{"compound": "Ir2MgO4", "space_group": "Fd-3m", "system": "neutral Mg vacancy (V_Mg), 28-atom cell, from the pure elements", "method": "DFT (PBEsol)", "formation energy [eV]": 3.20}